DFT results

| compound | space group | case | theory | remark | surface energy per unit area [J/m2] |
|---|---|---|---|---|---|
| La2Hf2O5Se2 | I4/mmm | (101)-oriented surface, d_slab = 8.0 Å | N12 | doubtful: it includes the strain energy of another functional's geometry | 0.85 |
| Ag2AlBO4 | I-4 | (100)-oriented surface, d_slab = 4.8 Å | DFT-r2SCAN | - | 1.33 |